DFT results

DFT-PBE predicts that Ga2AlAs3 (I-4m2, No. 119) (+1% biaxial strain in the (001) plane) has an energy relative to the unstrained cell of 1.440 meV/atom and a mean in-plane stress, positive in tension of 1.029 GPa.

CHGNet 0.3.0 (machine-learned potential) predicts that hexagonal lanthanum trichloride (-0.8% biaxial strain in the (0001) plane) has an energy relative to the unstrained cell of 0.321 meV/atom and a mean in-plane stress, positive in tension of -0.236 GPa.

rev-vdW-DF2 predicts that H3TeCCl3 (P21/c, No. 14) (+2% uniaxial strain along [010], other dimensions held) has an energy relative to the unstrained cell of 0.043 meV/atom and a uniaxial stress, positive in tension of 0.262 GPa.

rigid-ion Morse (force field) predicts that BST 50/50 (R3m, No. 160) (-0.8% biaxial strain in the (0001) plane) (remark: doubtful) has an energy relative to the unstrained cell of 1.923 meV/atom and a mean in-plane stress, positive in tension of -3.131 GPa.

PBE+D3(BJ) gives zinc thioindate (P63mc, No. 186) (-2% uniaxial strain along [1-100]) an energy relative to the unstrained cell of 2.198 meV/atom and a uniaxial stress, positive in tension of -1.530 GPa.

RPBE predicts that CaSO4 (F-43m) (-2% uniaxial strain along [111]) has an energy relative to the unstrained cell of 0.854 meV/atom and a uniaxial stress, positive in tension of -0.482 GPa.

PBE+D3(BJ) predicts that Al4Se3S (P3m1, No. 156) (-0.5% biaxial strain in the (0001) plane) has an energy relative to the unstrained cell of 0.556 meV/atom and a mean in-plane stress, positive in tension of -0.602 GPa.

DFT (LDA) gives a 2D form of LiCuBr2 (+1% uniaxial strain in its plane, at right angles to a shortest lattice vector, other dimensions held) an energy relative to the unstrained cell of 0.032 meV/atom and a uniaxial stress, positive in tension of 0.173 N/m.

DFT-PBEsol gives NaLiNb2O6 (R3, No. 146) (-1% uniaxial strain along [0001]) an energy relative to the unstrained cell of 0.713 meV/atom and a uniaxial stress, positive in tension of -1.770 GPa.

rigid-ion Morse (force field) gives Ba2ZrTiO6 (P4mm, No. 99) (+2% uniaxial strain along [100]) (remark: doubtful) an energy relative to the unstrained cell of 4.331 meV/atom and a uniaxial stress, positive in tension of 4.993 GPa.

SevenNet-0 (machine-learned potential) predicts that Ga2AlAsSb2 (Imm2, No. 44) (+3% shear strain between [001] and [100]) has an energy relative to the unstrained cell of 1.679 meV/atom and a shear stress of 0.643 GPa.

GFN1-xTB (tight binding) predicts that tungsten(IV) sulfide (P63/mmc, No. 194) (+1.6% biaxial strain in the (0001) plane) has an energy relative to the unstrained cell of 6.295 meV/atom and a mean in-plane stress, positive in tension of 3.595 GPa.